Computed values

crystal	symmetry	system	method	result
Ca₂MnHfO₆	P2₁/c, monoclinic	(10-1) slab, O termination above O and O	r²SCAN+U	moment within spheres of topmost atoms (Mn) 2.43 μB
CaV3O7	Pnma	(100) surface, ending in Ca over 2 O, O and 2 V	r²SCAN+U	moment within spheres of topmost atoms (V) 0.71 μB
nickelpicromerite (K₂Ni(SO₄)₂·6H₂O)	-	(10-2) slab, half a layer of H termination above half a layer of H and H	r²SCAN+U	moment within spheres of topmost atoms (Ni) 1.73 μB
low-temperature phase MnBi	P63/mmc	(0001) surface, ending in half a plane of Mn over Bi	r²SCAN	moment within spheres of topmost atoms (Mn) 4.34 μB